1. Hf2CuAs3 [P-4m2]: DFT-r2SCAN occupation n_5d per Hf atom 3.0, occupation n_3d per Cu atom 9.7, centre of gravity of the occupied Cu 3d states with respect to the Fermi energy -3.17 eV, occupation n_4s per As atom 1.6, centre of gravity of the occupied As 4s states with respect to the Fermi energy -11.10 eV, occupation n_4p per As atom 3.7
2. tetragonal RaFe2S4 [I4/m]: DFT-r2SCAN Vzz(Ra) 13.6 ×10²¹ V/m², Ra quadrupolar asymmetry parameter ηQ 0.00, Vzz(Fe) -2.41 ×10²¹ V/m², Fe quadrupolar asymmetry parameter ηQ 0.00, Vzz(S) -4.90 ×10²¹ V/m², S quadrupolar asymmetry parameter ηQ 0.18
3. monoclinic LiBaB3S6 [Cc]: DFT-r2SCAN energy separation between the two highest valence bands 0.01 eV
4. cubic PtIn6Ga2O8 [Fm-3m]: DFT-HSE06 calculated VBM–CBM gap 1.59 eV
5. monoclinic La4PdPt2 [C2/m]: DFT-r2SCAN width of the hyperbolic region 0.00 eV, mean imaginary part of the interband dielectric function from 800 to 2500 nm 38
6. V2ZnGa [P4/mmm]: DFT-r2SCAN mean atomic volume 14.0 Å³ per atom
7. cubic MgPd2Ga [Fm-3m]: DFT-r2SCAN NN Mg–Pd separation 2.68 Å, NN Pd–Ga separation 2.68 Å
8. orthorhombic BaCaSn [Pnma]: DFT-r2SCAN mean Bader charge on barium atoms 1.17 e, mean Bader charge on calcium atoms 1.31 e, mean Bader charge on tin atoms -2.47 e
9. tetragonal Sc6FeCo [I4/mmm]: DFT-r2SCAN Sc 3d partial density of states at the Fermi level per eV per Sc atom 0.58, Fe 3d partial density of states at the Fermi level per eV per Fe atom 0.27, Co 3d partial density of states at the Fermi level per eV per Co atom 0.10
10. orthorhombic ordered Rb0.5K0.25Na0.25Cl [Imma]: r2SCAN with spin–orbit coupling magnitude of the valence-band spin splitting 0.00 meV, k-linear spin-splitting coefficient of the valence band 0.00 eV Å, energy separation of the spin-split conduction bands 0.00 meV, spin-splitting strength α in the conduction band 0.00 eV Å
11. tetragonal CaLa5Mg4 [P4/mmm]: DFT-r2SCAN NN La–Mg separation 3.41 Å, NN Ca–La separation 3.85 Å
12. orthorhombic Sr3Au3Ge2 [Cmcm]: DFT-r2SCAN electronic density of states at the Fermi level N(EF) 0.27 per eV per atom